Formula & Space group & System & Theory & Remark & Substitutional energy [eV] \\
\hline
CaPt$_{7}$Sb$_{2}$P$_{2}$ & I4/mmm & In incorporated on the Sb sublattice, sublattice concentration 1/4 & DFT-HSE06 & - & 0.06 \\
antiperovskite Sr$_{3}$SnO & - & As incorporated on the Sn sublattice, sublattice concentration 1/7 & r2SCAN+rVV10 & - & -0.10 \\
copper zinc silicon selenide & I$\bar{4}$2m & Ga incorporated on the Zn sublattice, sublattice concentration 1/4 & DFT-r2SCAN & - & 1.20 \\
Pd$_{5}$CuAs & P4/mmm & Al incorporated on the As sublattice, sublattice concentration 1/4 & DFT-r2SCAN & - & -0.45 \\
MgNi$_{2}$P$_{2}$ & I4/mmm & Fe incorporated on the Ni sublattice, sublattice concentration 1/10 & DFT-HSE06 & - & 1.37 \\
cadmium metastannate & Pnma & Ga incorporated on the Sn sublattice, sublattice concentration 1/8 & mBEEF & doubtful: it includes the strain energy of another functional's geometry & 1.88 \\
Cd$_{2}$ZnSSe$_{2}$ & P3m1 & Hg incorporated on the Zn sublattice, sublattice concentration 1/4 & DFT-HSE06 & doubtful: it includes the strain energy of another functional's geometry & 1.12 \\
BaScCuS$_{3}$ & Cmcm & P incorporated on the S sublattice (6-fold site), sublattice concentration 1/18 & DFT-HSE06 & doubtful: it includes the strain energy of another functional's geometry & 3.13 \\
GaAlAsSb & R3m & Mg substituting for Ga (next to 4 As), 1 in 8 & SevenNet-l3i5 (machine-learned potential) & - & -0.51 \\
Hf$_{3}$Si$_{2}$ & P4/mbm & Pd incorporated on the Si sublattice, sublattice concentration 1/12 & DFT-r2SCAN & - & 1.29 \\
BeCd3Se4 & P-43m & Ga substituting for Cd, 1 in 12 & PBEsol+D3(BJ) & doubtful: it includes the strain energy of another functional's geometry & 0.97 \\
Nb$_{3}$Si$_{2}$ & P4/mbm & Sc incorporated on the Nb sublattice (6-fold site), sublattice concentration 1/18 & vdW-DF2 & doubtful: it includes the strain energy of another functional's geometry & -0.69 \\